Simulation summary

compound & case & method & remark & effective activation Gibbs energy at 80 °C (maximum rise above the lowest preceding minimum, reactants included) [kJ/mol] & log10 of the reaction rate per bond in 1/s from the Eyring equation at 80 °C with 1 M etchant \\
\hline
oxidative reaction of CH3C(O)OOH with the Si–H bond of Si(SiH$_3$)$_2$F–H (a molecular model of silicon) in aqueous medium & stepwise oxidation mechanism, 3 additional explicit waters, etchant concentration 1 mol/L & ωB97M-V/SMD//B3LYP-D4 & this method missed its lab check; the change with temperature is unreliable & 97.6 & -1.6 \\